PET-MAD-S 1.6 (machine-learned potential) predicts that molybdenum aluminum carbide (MoAlC) (P4/nmm, No. 129) has a formation enthalpy of 0.09 eV atom⁻¹.
r2SCAN predicts that KTlCu2Br2Cl2 (C2, No. 5) has an average volume per atom of 29.0 Å3/atom.
PET-MAD-S 1.6 (machine-learned potential) gives cesium magnesium phosphide (CsMgP) (P4/nmm, No. 129) an average volume per atom of 28.9 Å3/atom.
r2SCAN+D3(BJ) gives Al2SnSi3O11 (P1, No. 1) an electron effective mass m* of 0.71 mₑ.